Calculated properties

Compound  Space group  Case  Theory  Remark  Si-29 contact hyperfine constant [MHz]  Axial component b of the ²⁹Si hyperfine tensor (A∥ = a + 2b) [MHz]
4H-SiC  P63mc  As on Si's site next to Sc on Si's site, 4H polytype, charge +1, spin 1/2, on the hexagonal site of Si and the quasi-cubic site of Si, about Cs symmetry, nucleus: Si with 4 C at 1.87 to 1.89 Å, 4.5 Å from the atom with the most spin, mean of 2 alike  HSE06  the isotropic part lacks core polarization  -6.45  -2.56